Calculated properties

compound & functional & shortest C–Mo bond length between adsorbate and surface [Å] & longest intra-adsorbate C-C bond length [Å] \\
\hline
cyclic adsorbate cyclo[CCCHCHCHCH] on a Mo(110) slab & rev-vdW-DF2 & 2.20 & 1.45 \\